## a-Pb₀.₅Bi₀.₂₈Te₀.₂₂O₁.₃₆
r2SCAN+rVV10 results
remark: a learned potential made the glass
gravimetric density: 7.550 g cm⁻³
elastic modulus (E): 27.6 GPa
⟨CN_cation⟩: 4.36
bond length averaged over all bonds: 2.268 Å
formation energy E_f: -1.21 eV atom⁻¹

## amorphous aluminum silicon oxynitride (Si/(Al+Si) = 0.41, N/(N+O) = 0.45)
r2SCAN with HSE06's shift results
remark: a learned potential made the glass
calculated optical gap E_opt from Tauc extrapolation: 4.71 eV
n (λ = 633 nm): 1.831

## amorphous Al59B34Zr7 oxide
r2SCAN with HSE06's shift results
remark: a learned potential made the glass
calculated optical gap E_opt from Tauc extrapolation: 5.59 eV
n (λ = 633 nm): 1.677

## a-Ag₀.₀₅Te₀.₄Se₀.₅₅
r2SCAN+rVV10 results
remark: a learned potential made the glass
gravimetric density: 5.318 g cm⁻³
elastic modulus (E): 19.6 GPa
CN_avg: 2.47
bond length averaged over all bonds: 2.630 Å
formation energy E_f: 0.0893 eV atom⁻¹

## a-Ni₀.₄₄Au₀.₃₁P₀.₂₅
r2SCAN meta-GGA results
remark: a learned potential made the glass
gravimetric density: 11.26 g cm⁻³
CN_avg: 10.5
bond length averaged over all bonds: 2.595 Å
formation energy E_f: -0.201 eV atom⁻¹

## amorphous silicon lanthanum oxynitride (La/(Si+La) = 0.22, N/(N+O) = 0.16)
r2SCAN+rVV10 results
remark: a learned potential made the glass
gravimetric density: 3.513 g cm⁻³
elastic modulus (E): 86.8 GPa
⟨CN_cation⟩: 4.59
bond length averaged over all bonds: 1.928 Å
formation energy E_f: -2.82 eV atom⁻¹

## a-Al₀.₄₀₅Si₀.₃₄₅Y₀.₁₅Ti₀.₁O₁.₇₂
HSE06 hybrid DFT results
remark: a learned potential made the glass
calculated electronic gap counting tail states: 4.80 eV

## a-Si₀.₉₄Ca₀.₀₆O₁.₉₄
r2SCAN with HSE06's shift results
remark: a learned potential made the glass
calculated optical gap E_opt from Tauc extrapolation: 7.26 eV
n (λ = 633 nm): 1.493